Task: estimate the harmonic transition-state theory on optB88-vdW//rev-vdW-DF2 result for the reaction MoO(OH)Cl2* → MoO2Cl2* + H* on Si-terminated Mo3Si(110) (remark: the same calculation in rev-vdW-DF2 missed its lab check on barriers).
Answer: log10 of the forward rate coefficient in s⁻¹ at 200 °C 3.4, log10 of the forward rate coefficient in s⁻¹ at 300 °C 5.2, log10 of the forward rate coefficient in s⁻¹ at 400 °C 6.4 and log10 of the backward rate constant in site⁻¹ s⁻¹ at 300 °C and unit coverages 5.1

Task: estimate the optB88-vdW on rev-vdW-DF2 geometries result for an ordered monolayer of the sulfonic acid C6H6O3S (R-SO3H → RSO3* + H*, R = phenyl, H* on a surface anion) on alpha-phase Al₂O₃ with a clean exposed (0001) plane (areal density 5.11 nm⁻², 2-molecule supercell) (remark: this kind of calculation missed its lab check; such changes were mostly too negative; includes a rearrangement of the surface).
Answer: work function shift ΔΦ on coating (vacuum-level step, excluding band bending) -2.93 eV

Q: What does LAK on r²SCAN geometries give for an O atom (bonded to 1 In, 1 Ga and 1 Zn; 3.38 Å from the defect) at an O vacancy (charge 0; the missing O was bonded to 1 In and 3 Zn; nearest metals In at 1.2 Å, Zn at 2.0 Å, Zn at 2.4 Å, Zn at 2.8 Å and Zn at 3.3 Å) in amorphous In-Ga-Zn oxide (In:Ga:Zn = 3:1:1) (remark: such values missed their lab check; a learned potential made the glass)?
A: The ¹⁷O NMR quadrupolar coupling parameter C_Q is 4.11 MHz.

Q: What does HSE06 give for a Ga vacancy with added 2 H near the interface of amorphous HfO2 on amorphous InGa3Zn2O8 (3.0 Å into the amorphous InGa3Zn2O8 from interface 1) (remark: one site in one model; includes a wider rearrangement of the stack; not checked against measurements)?
A: The Eb relative to 2 free H atoms (positive if bound), at fixed charge q = 0 is 7.15 eV, the Eb relative to 2 free H atoms (positive if bound), at fixed charge q = -1 is 8.58 eV and the passivation energy gain relative to 2 free H atoms (positive = bound), for the Fermi level at EC in a-InGa₃Zn₂O₈ is 7.07 eV.

Task: estimate the ωB97M-V//ωB97X-D3(BJ) result for the gas-phase ion-pair formation e⁻ + W(CO)2(NH3) → W(CO)(NH3)⁻ + CO⁺ + e⁻ (remark: not checked against measurements; spin-contaminated).
Answer: thermochemical reaction threshold ΔE(0 K) 15.65 eV

Task: estimate the rev-vdW-DF2 on r²SCAN+rVV10 geometries result for single K atom on freestanding 1H-WSe₂ monolayer with an Se divacancy formed by removing the top and bottom Se atoms of one column (remark: the same calculation in r2SCAN+rVV10 missed its lab check).
Answer: E_sheet + E_free atom − E_sheet+atom at the most stable site 2.06 eV and energy change from an adatom on the pristine sheet to the most stable site -1.17 eV

Task: estimate the r²SCAN-D4//ωB97X-D3(BJ) result for the gas-phase dissociative ionization e⁻ + AlHMe → AlH + CH3⁺ + 2 e⁻ (remark: not checked against measurements).
Answer: thermochemical reaction threshold ΔE(0 K) 12.25 eV

Task: estimate the r²SCAN ΔSCF on HSE06 geometries result for a Si atom (bonded to 1 H at 1.59 Å and 4 O at 1.64 to 1.81 Å; bonded to the added H; 2.4 Å into the amorphous SiO2 from the interface) at interstitial H (charge -1; 0.9 Å into the amorphous SiO2 from the interface) in a stack of amorphous HfO₂/amorphous SiO₂ heterostructure (remark: atoms' shifts narrowly missed their lab check; one small model of the interface; the frozen core made Si's shifts 12% too large in test molecules; not converged with the cell's size).
Answer: Si 2p CLS vs. the same atom with the defect absent -0.33 eV

Q: What does r²SCAN-D4//ωB97X-D3(BJ) give for O⁻ production by DEA to gas-phase OsO₃F with OsO₂F as the neutral fragment (remark: not checked against measurements)?
A: The thermochemical reaction threshold ΔE(0 K) is 2.83 eV.

Q: What does LAK on r²SCAN geometries give for a Ga atom (bonded to 4 O; 2.50 Å from the defect) at an O vacancy (charge +2; the missing O was bonded to 1 Ga and 2 Zn; nearest metals Zn at 2.2 Å, Ga at 2.5 Å, Zn at 2.8 Å, Ga at 3.1 Å and Ga at 3.5 Å) in amorphous InGaZnO₄ (remark: such values missed their lab check; a learned potential made the glass)?
A: The ⁷¹Ga QCC (C_Q) is 22.6 MHz.

Task: estimate the HSE06 result for Pd_W in free-standing monolayer 2H-WSe₂ (remark: such sites, shapes and spins missed their lab check).
Answer: total spin magnetization for charge state +1 1 Bohr magnetons, nearest-neighbour Pd–Se distance in charge state +1 2.42 Å, Bader partial charge on the Pd atom, cell charge +1 0.07 e, nearest-neighbour Pd–Se distance in charge state 0 2.42 Å, Bader partial charge on the Pd atom, cell charge 0 0.09 e and total spin magnetization for charge state -1 1 Bohr magnetons

Task: estimate the r²SCAN on HSE06 geometries result for C on N's site in Si2N2O in Cmc21 (charge 0, spin 1/2, about C1 symmetry, nucleus: C with 3 Si at 1.80 to 1.81 Å, part of the defect and with the most spin) (remark: in a test radical the isotropic part was over 25% off the all-electron value).
Answer: isotropic ¹³C hyperfine coupling constant 108 MHz and dipolar part of the ¹³C hyperfine interaction, (A∥ − A_iso)/2 67.5 MHz